## KSr4Hf3Ti2ON9 (space group P4/nmm)
r²SCAN results
shear modulus of elasticity: 46 GPa
Young's modulus: 123 GPa

## Al₃Ga₅PdO₁₄ (space group P1)
r²SCAN results
shear modulus of elasticity: 113 GPa
Young's modulus: 290 GPa